Calculations on the band of the antisymmetric deformation of CH3 bonded to N (mixed with the antisymmetric deformation of CH3 bonded to C; scissor of CH2 bonded to C and N; 7 modes per cell) at the reacting site after the step Hf(NEtMe)4 → Hf(NEtMe)3* + NEtMe* on bare p(2x2) Ge(100) slab with buckled Ge–Ge dimers (1.3 nm² cell) with PBEsol (remark: not checked against measurements; another conformer than in r2SCAN+rVV10; the product may have lower forms) yield an IIR per cell (E ⊥ surface) of 3.8 km/mol.
Calculations on the band of the C-H stretch of CH bonded to two C and Si (one mode per cell) at the reacting site after the step Si-H* + CoCp2 → Si-C5H5* + CoH(C5H5) on Si(100)-(2×1)-H phase with all dimers doubly occupied as H–Si–Si–H (1.2 nm² cell) with PBEsol (remark: not checked against measurements; the product may have lower forms) yield an IIR per cell (E ⊥ surface) of 0.3 km/mol.
With PBEsol, we obtain for the band of the rock of CH3 bonded to Ga (the higher in wavenumber of 2 such; 2 modes per cell) at the reacting site after the step Hf-O-H* + GaMe3 → Hf-O-GaMe2* + CH4 (earlier: HfCl4 binds at O-H and loses Cl as HCl, then H2O replaces the grafted group's Cl with OH, releasing HCl (three times)) on Q³ α-cristobalite SiO₂(101) surface (4.9 SiOH nm⁻²) (1.6 nm² cell) (remark: not checked against measurements; the product may have lower forms) an IIR per cell (E ⊥ surface) of 41 km/mol.
Calculations on the band of the C-C stretch of CH bonded to two C and Pt (mixed with the bend of CH bonded to two C and Pt; the 2nd highest in wavenumber of 4 such; one mode per cell) at the reacting site after the step Pt(MeCp)Me3 → C9H15Pt* + H* (Pt(MeCp)Me3 dissociates at a C-H bond of the ring's methyl) on Ru(0001) covered by a quarter monolayer of hcp-hollow O in a (2×2) structure (1.0 nm² cell) with r2SCAN+rVV10 (remark: not checked against measurements; the product may have lower forms) yield an IIR per cell (E ⊥ surface) of 4.9 km/mol.
With rev-vdW-DF2, we obtain for the band of the bend of CH bonded to two C (mixed with the C-C stretch of CH bonded to two C; the highest in wavenumber of 9 such; one mode per cell) at the reacting site after the step N-H* + SiPh(OMe)3 → N-SiPh(OMe)2* + MeOH on β-Si₃N₄(0001) surface terminated with 6.0 NH₂ and 6.0 NH per nm² (1.5 nm² cell) (remark: not checked against measurements; the product may have lower forms) an IIR per cell (E ⊥ surface) of 0.0 km/mol.
With PBEsol, we obtain for the band of the Ge-H stretch of GeH bonded to three Si (one mode per cell) at the reacting site before the step Si-H* + Hf(NEtMe)4 → Si-Hf(NEtMe)3* + HNEtMe on Si0.5Ge0.5(100)-(2×1), with one H on each dimer atom (1.2 nm² cell) (remark: not checked against measurements; one random arrangement of the alloy) an IIR per cell (E ⊥ surface) of 27 km/mol.
Calculations on the band of the twist of CH2 bonded to C and Ru (mixed with the rock of CH2 bonded to C and Ru; the higher in wavenumber of 2 such; one mode per cell) at the reacting site after the step Ru(dmbd)(CO)3 → Ru(dmbd)(CO)2* + CO* (dmbd = 2,3-dimethylbutadiene) on clean Mo(110) surface (1.1 nm² cell) with r2SCAN+rVV10 (remark: not checked against measurements; the product may have lower forms) yield an IIR per cell (E ⊥ surface) of 0.4 km/mol.
With r2SCAN+rVV10, we obtain for the band of the bend of NH bonded to three Al (2 modes per cell) at the reacting site after the step N-H* + Hf(NEtMe)4 → N-Hf(NEtMe)3* + HNEtMe on AlN(101̄0) surface with each top-layer Al capped by one NH₂ and each top-layer N by one H (0.9 nm² cell) (remark: not checked against measurements; noisy force constants; the product may have lower forms) an IIR per cell (E ⊥ surface) of 0.3 km/mol.
Calculations on the band of the O-H stretch of hydrogen-bonded OH bonded to two Al (the lower in wavenumber of 2 such; one mode per cell) at the reacting site before the step O-H* + O-HfCl3* → (O)2HfCl2* + HCl (earlier: HfCl4 binds at O-H and loses Cl as HCl) on hydroxylated α-Al₂O₃(0001) with a bridging OH density of 15.3 nm⁻² (1.4 nm² cell) with PBEsol (remark: not checked against measurements) yield an IIR per cell (E ⊥ surface) of 8.0 km/mol.
Calculations on the band of the bend of CH bonded to two C and Hf (the 5th highest in wavenumber of 6 such; 4 modes per cell) at the reacting site after the step O-H* + HfCp2Cl2 → O-Hf(C5H5)2Cl* + HCl on OH-covered monoclinic HfO₂(1̄11) (2.3 terminal OH nm⁻², 2.3 bridging OH nm⁻²) (1.3 nm² cell) with PBEsol (remark: not checked against measurements; the product may have lower forms) yield an IIR per cell (E ⊥ surface) of 2.8 km/mol.
With PBEsol, we obtain for the band of the rock of CH3 bonded to N (the highest in wavenumber of 3 such; one mode per cell) at the reacting site before the step SiMe3* → SiMe2* + Me* (earlier: SiMe3(NMe2) dissociates at its bond to NMe2) on clean Ir(111) surface (1.0 nm² cell) (remark: not checked against measurements) an IIR per cell (E ⊥ surface) of 0.7 km/mol.
Calculations on the band of the antisymmetric Sn-C stretch of CH3 bonded to Sn (one mode per cell) at the reacting site after the step O-SnMe3* + H2O → O-SnMe2(OH)* + CH4 (earlier: SnMe4 binds at O-H and loses Me as CH4) on a-InGaZnO₄ with 6.9 surface OH sites per nm² (1.2 nm² cell) with PBEsol (remark: not checked against measurements; one small patch, and a learned potential made the glass; another conformer than in r2SCAN+rVV10; the product may have lower forms; rough, from few k-points) yield an IR intensity per cell summed over both in-plane directions of 60 km/mol.
Calculations on the band of the symmetric C-H stretch of CH3 bonded to C (the lower in wavenumber of 2 such; one mode per cell) at the reacting site after the step ZnEt2 → ZnEt* + Et* on clean Rh(111) surface (1.0 nm² cell) with PBEsol (remark: not checked against measurements; the product may have lower forms) yield an IIR per cell (E ⊥ surface) of 9.8 km/mol.